A15 Ta3Sn, niobium on the tantalum site (NbTa), 1 in 24 / MACE-MPA-0 (machine-learned potential) / substitution energy: -0.18 eV
Y2Sc2AlN5 (R3m), Ca substituting for Y (site 1 of 2), 1 in 6 / PET-OMAD-S (machine-learned potential) / substitution energy: 2.03 eV